Computed values

Al3 Ga1 In6 P10 (C2); SevenNet-0 (machine-learned potential); formation energy -0.35 eV per atom